Relaxed structures from a DFT study of P on Ge's site next to Y on Ge's site in GeO2 (P3121)

They can include metastable forms, forms that only their symmetry keeps from distorting, and reference structures, such as a clean host or a free molecule. Many lattices were held, and may come from another functional. Learned potentials proposed many of the starting structures, and made any amorphous part.

A supercell with the defect (40 Ge, 84 O, 1 P and 1 Y atoms), relaxed in r2SCAN:
126
Lattice="-2.4936 4.3191 -11.3491 12.4682 -4.3191 0 -9.9746 -8.6383 0" pbc="T T T"
Ge 3.8 -1.953 -11.296
P -3.743 2.335 -11.213
Ge 1.614 2.367 -11.242
O -9.166 -4.739 -10.871
O 0.736 -4.702 -10.88
O -1.805 -0.377 -10.92
O -4.102 -4.69 -10.802
O 8.045 -0.67 -10.774
O -6.712 -0.381 -10.834
O 3.204 -0.395 -10.787
O -3.807 -7.363 -10.02
O 1.272 -7.324 -9.988
O -6.234 -3.012 -9.989
O -1.294 -2.975 -9.963
O -3.879 1.31 -10.037
O 3.674 -3.036 -9.921
O 1.375 1.442 -9.754
Ge -10.152 -4.319 -9.483
Ge -5.186 -4.313 -9.471
Ge -0.261 -4.31 -9.488
Ge -2.763 0.006 -9.498
Ge 4.736 -4.346 -9.448
Ge 7.098 -0.041 -9.39
Ge 2.284 0.012 -9.344
O 3.734 -5.691 -8.967
O -6.209 -5.639 -8.971
O -1.286 -5.636 -8.97
O -3.796 -1.289 -8.963
O -1.253 3.04 -8.954
O 1.221 -1.293 -8.879
O 6.063 -1.325 -8.849
O -1.744 -8.282 -8.129
O -9.156 -3.962 -8.078
O 0.783 -3.954 -8.124
O -4.243 -3.891 -8.05
O -1.773 0.446 -8.135
O 5.727 -3.969 -8.046
O 3.354 0.369 -8
Ge -6.066 -6.669 -7.557
Ge -1.107 -6.73 -7.61
Ge 3.897 -6.719 -7.551
Ge -3.61 -2.342 -7.553
Ge -1.104 1.972 -7.579
Ge 1.381 -2.42 -7.538
Ge 6.298 -2.416 -7.483
O 0.547 -7.059 -7.142
O -4.401 -6.884 -7.072
O -1.951 -2.587 -7.066
O 7.99 -2.608 -7.074
O -6.924 -2.611 -7.006
O 3.035 -2.643 -7.001
O 0.533 1.688 -7.04
O 0.525 -10.359 -6.186
O -1.917 -6.086 -6.193
O 3.007 -6.025 -6.208
O -6.933 -5.931 -6.223
O -4.438 -1.639 -6.173
O 0.538 -1.786 -6.144
O 5.505 -1.757 -6.074
Ge 1.345 -6.319 -5.759
Ge -8.588 -6.176 -5.711
Ge 8.848 -1.974 -5.673
Ge -3.568 -6.28 -5.648
Ge 6.382 -6.216 -5.637
Ge -1.112 -2.013 -5.623
Ge 3.821 -1.92 -5.6
O 0.573 -4.804 -5.367
O -1.761 -9.069 -5.151
O 3.204 -8.948 -5.241
O 3.236 -0.332 -5.185
O -4.139 -4.706 -5.129
O 5.727 -4.67 -5.146
O -1.713 -0.44 -5.142
O -3.832 -7.393 -4.319
O 1.179 -7.31 -4.314
O -8.714 -7.147 -4.271
O -1.337 -3.118 -4.278
O 8.7 -3.059 -4.301
O -6.165 -2.95 -4.233
O 3.677 -2.976 -4.191
Ge -0.37 -4.55 -3.898
Ge -2.79 -8.69 -3.775
Ge 2.229 -8.618 -3.815
Ge -5.153 -4.297 -3.756
Ge 9.776 -4.327 -3.758
Ge 2.167 0.055 -3.824
Ge 4.771 -4.27 -3.72
O -1.472 -5.852 -3.428
O 1.115 -1.213 -3.388
O 1.21 -9.942 -3.286
O -6.22 -5.593 -3.284
O 3.738 -5.609 -3.271
O 6.156 -1.37 -3.259
O 8.775 -5.655 -3.204
O 0.634 -4.381 -2.521
O -6.763 -8.227 -2.433
O 3.236 -8.237 -2.43
O 5.852 -3.96 -2.37
O 10.764 -3.921 -2.371
O -1.829 -8.332 -2.347
O -4.157 -3.93 -2.341
Ge 1.427 -11 -1.902
Ge -1.18 -6.754 -1.942
Ge -6.109 -6.698 -1.922
Ge 3.84 -6.685 -1.895
Y 1.429 -2.58 -1.834
Ge -3.644 -2.358 -1.796
Ge 6.422 -2.385 -1.847
O 3.083 -11.248 -1.407
O 0.453 -7.068 -1.379
O -4.452 -6.939 -1.404
O 8.12 -2.594 -1.442
O 5.48 -6.948 -1.341
O 3.413 -2.777 -1.22
O -2.004 -2.558 -1.106
O -1.968 -5.994 -0.559
O 0.616 -10.402 -0.461
O -6.91 -5.985 -0.523
O 2.953 -6.021 -0.535
O -4.192 -10.295 -0.375
O 7.956 -6.01 -0.44
O 0.177 -1.747 -0.235
Ge 1.295 -6.289 -0.056
Ge -1.068 -10.571 -0.021
Ge 3.907 -10.562 -0.015
Ge -3.615 -6.257 -0.024
